DFT results

RbSrUCl6 (P-31c) by r2SCAN+U shifted to the HSE06 gap => onset of direct absorption at 1 per μm 3.31 eV, calculated onset above band gap 0.01 eV, onset of direct absorption at 10 per μm 3.63 eV, direct absorption at 589 nm 0.00 per μm, efficiency of an ideal solar cell 0.5 μm thick by direct absorption 1.7 %